{"formula": "Sc5SiS4", "sg": "I4/m", "xc": "HSE12s", "DOS within ~0.2 eV of EF [states/eV per atom]": 0.359}
{"formula": "Zr3NbPd2", "sg": "P4/mmm", "case": "(101) surface, 12.7 Å film", "xc": "LDA", "DOS within ~0.2 eV of EF [states/eV per atom]": 1.196}